{"formula": "gas-phase reaction TiMe3 → TiMe2 + Me", "xc": "CCSD(T)//PBE0-D3(BJ)", "bond dissociation enthalpy at 298 K [kJ/mol]": 277.3}
{"formula": "clean silicon (001) 2×1 surface under an equibiaxial in-plane strain of +3.0%", "case": "reaction Ge2H6(g) → GeH3* + GeH3* (dissociative adsorption; the two halves go to facing atoms of two dimer rows) at whichever two nearby dimer atoms give the lowest path (bare Si and bare Si), A = 2.51 nm² per surface cell", "xc": "rev-vdW-DF2//r2SCAN+rVV10", "remark": "not checked against measurements; the path was followed in a higher electronic state", "reaction energy (from the separated reactants to the product) [eV]": -2.11}